Computed values

Zr3Ir6Si5 (space group Pmmn)
functional: DFT (r2SCAN)
NN Ir–Si separation: 2.33 angstrom
NN Zr–Si separation: 2.82 angstrom
NN Zr–Ir separation: 2.84 angstrom

ZrAu6In (space group Pmm2)
functional: DFT (r2SCAN)
N(E_F) with SOC: 0.41 per eV per atom

monoclinic NaAgGaCl₅ (space group C2/c)
functional: r²SCAN+rVV10
NN Ga–Cl separation: 2.17 angstrom
NN Ag–Cl separation: 2.42 angstrom
NN Na–Cl separation: 2.61 angstrom

orthorhombic Y₂NiAg₃ (space group Pmm2)
functional: DFT (r2SCAN)
cell volume per atom: 21 Å^3/atom

Tl2ZnSnF6 (space group R-3)
functional: DFT (r2SCAN)
n(Sn 5s) per atom summed over filled states: 1.8
DOS-weighted average of E − E_VBM over occupied Sn 5s states: -3.57 eV
n(Sn 5p) per atom summed over filled states: 0.8
DOS-weighted average of E − E_VBM over occupied Sn 5p states: -5.21 eV
n(F 2p) per atom summed over filled states: 5.7
DOS-weighted average of E − E_VBM over occupied F 2p states: -4.17 eV

orthorhombic LaBN (space group Cmcm)
functional: DFT (r2SCAN)
unscreened free-carrier plasma energy ħω_p: 4.33 eV
minimum principal-axis bare plasma energy ħω_p,min: 2.54 eV
lowest-energy plasmon: 12.75 eV
solar energy absorption of an opaque layer: 56 %
luminous transmittance of a 10 nm thick film: 55 %
width of the hyperbolic frequency range: 0.55 eV

MgZrRh2 (space group P4/mmm)
functional: DFT (r2SCAN)
Zr 4d partial density of states at the Fermi level per eV per Zr atom: 0.26
Rh 4d partial density of states at the Fermi level per eV per Rh atom: 0.30

tetragonal VPt₂Ag (space group P4/mmm)
functional: DFT (r2SCAN)
remark: metallic, and in good metals electrons carry most of the heat
bulk-to-shear modulus ratio: 2.47
longitudinal sound velocity: 4.30 km s⁻¹
shear sound velocity: 2.21 km s⁻¹
average speed of sound: 2.47 km s⁻¹
T_Debye: 297 K
amorphous limit of the lattice thermal conductivity: 0.79 W m-1 K-1